DFT results

Q: What does r2SCAN meta-GGA give for Sr3VO6 (space group Cmc21)?
A: The average volume per atom is 17 Å³ per atom.

Q: What does r2SCAN meta-GGA give for CaLa4Si3O13 (space group P-3)?
A: The average volume per atom is 14 Å³ per atom.

Task: estimate the r2SCAN meta-GGA result for LuHfN2 (space group #166).
Answer: average volume per atom 12 Å³ per atom

Q: What does r2SCAN meta-GGA give for Ag5Al3 (space group #12)?
A: The average volume per atom is 16 Å³ per atom.

Task: estimate the r2SCAN meta-GGA result for Mn13Fe2 (space group #2).
Answer: average volume per atom 14 Å³ per atom

Q: What does r2SCAN meta-GGA give for Sr4Fe3O10 (space group #139)?
A: The average volume per atom is 12 Å³ per atom.

Q: What does r²SCAN+rVV10 give for Co3PtTe8 (space group #12)?
A: The average volume per atom is 23 Å³ per atom.

Q: What does r²SCAN+rVV10 give for Ba4Zr3O10 (space group #139)?
A: The average volume per atom is 16 Å³ per atom.

Q: What does r2SCAN meta-GGA give for CeHf7O16 (space group #1)?
A: The average volume per atom is 11 Å³ per atom.

Task: estimate the r2SCAN meta-GGA result for TbPdSb2 (space group #129).
Answer: average volume per atom 24 Å³ per atom

Task: estimate the r²SCAN0 result for SNAS (Sr3Al3NbSi2O14).
Answer: average volume per atom 13 Å³ per atom

Q: What does r²SCAN+rVV10 give for PtTh3Te2 (space group #12)?
A: The average volume per atom is 31 Å³ per atom.